* gas-phase oxidative addition Rh(C2H4)(acac) + CH3OH → RhH(C2H4)(CH3O)(acac), acac = pentane-2,4-dionate, acac: acetylacetonate: transition-state theory with Eckart tunneling on r2SCAN-D4//ωB97X-D3(BJ) (remark: the same calculation in ωB97M-V missed its lab check on rates; may be far slower at low pressure) base-10 logarithm of the limiting high-pressure rate constant k_∞ in cm³ molecule⁻¹ s⁻¹ at 100 °C -11.0, base-10 logarithm of the limiting high-pressure rate constant k_∞ in cm³ molecule⁻¹ s⁻¹ at 200 °C -11.8, base-10 logarithm of the limiting high-pressure rate constant k_∞ in cm³ molecule⁻¹ s⁻¹ at 300 °C -12.3, base-10 logarithm of the limiting high-pressure rate constant k_∞ in cm³ molecule⁻¹ s⁻¹ at 400 °C -12.6
* gas-phase abstraction Cu(iPr-amd) + O → Cu(CH3CH(CH3)NC(CH2)NCH(CH3)CH3) + OH, iPr-amd: N,N'-diisopropylacetamidinate: transition-state theory with Eckart tunneling on PBE0-D3(BJ)//ωB97X-D3(BJ) (remark: not checked against measurements; in ωB97M-V at 300 °C it's limited by collisions, so only an upper bound; overstated, as the saddle lies below the reactants; the pair may be trapped as a complex) base-10 logarithm of the limiting high-pressure rate constant k_∞ in cm³ molecule⁻¹ s⁻¹ at 100 °C -9.2, base-10 logarithm of the limiting high-pressure rate constant k_∞ in cm³ molecule⁻¹ s⁻¹ at 200 °C -9.2, base-10 logarithm of the limiting high-pressure rate constant k_∞ in cm³ molecule⁻¹ s⁻¹ at 300 °C -9.1, base-10 logarithm of the limiting high-pressure rate constant k_∞ in cm³ molecule⁻¹ s⁻¹ at 400 °C -9.1